{"formula": "LuRbO2", "sg": "#166", "xc": "HSE06 hybrid DFT", "E_form [eV/atom]": -2.74}
{"formula": "Hg2Gd3Na3O8", "sg": "#12", "xc": "r2SCAN meta-GGA", "magnetization M [μ_B/atom]": 0.00}
{"formula": "Lu3MgH6", "sg": "P-3m1", "xc": "r2SCAN meta-GGA", "computed band-gap energy [eV]": 0.00}
{"formula": "GaSc2CaC", "sg": "#123", "xc": "r2SCAN meta-GGA", "E_form [eV/atom]": -0.44}
{"formula": "PdFeF5", "sg": "#2", "xc": "r2SCAN+U", "volume [A^3/atom]": 12.8}
{"formula": "Ni5La2C3", "sg": "#127", "case": "non-spin-polarized", "xc": "r2SCAN meta-GGA", "E_form [eV/atom]": -0.32}
{"formula": "CaFeC2", "sg": "Amm2", "xc": "r2SCAN meta-GGA", "volume [A^3/atom]": 13.1}
{"formula": "FeNaKO3", "sg": "#63", "xc": "r2SCAN+U", "computed band-gap energy [eV]": 0.36}
{"formula": "MoBr2Cl", "sg": "#36", "xc": "r2SCAN+rVV10", "density ρ [g/cm3]": 4.76, "ΔE vs. competing phases [meV atom⁻¹]": 5, "cohesive energy Ec [eV/atom]": 3.50}
{"formula": "Al2Os2LaB", "sg": "#123", "xc": "r2SCAN meta-GGA", "E_form [eV/atom]": -0.59}
{"formula": "SnSrNaK", "sg": "#216", "xc": "r2SCAN meta-GGA", "volume [A^3/atom]": 33.2}
{"formula": "CoS2O7", "sg": "#5", "xc": "r2SCAN+U", "E_form [eV/atom]": -1.43}
{"formula": "BCl3 (boron trichloride)", "sg": "#176", "xc": "r2SCAN+rVV10", "E_latt [kJ/mol]": 41.6}
{"formula": "CuBaAs", "sg": "#194", "xc": "DFT (PBE)", "volume [A^3/atom]": 25.5}
{"formula": "Mn5Ge3N8", "sg": "#81", "xc": "r2SCAN meta-GGA", "maximum atomic magnetic moment μ_max [μB]": 3.70, "magnetisation μ0M [T]": 0.19, "absolute spin polarisation at the Fermi level [%]": 100, "ferromagnetic stabilization energy relative to the lowest competing magnetic order [meV per magnetic atom]": -260.4}
{"formula": "RaPt2", "sg": "Fd-3m", "xc": "r2SCAN meta-GGA", "density ρ [g/cm3]": 15.31, "ΔE vs. competing phases [meV atom⁻¹]": 29, "cohesive energy Ec [eV/atom]": 4.96, "D(EF) [per eV per atom]": 0.49}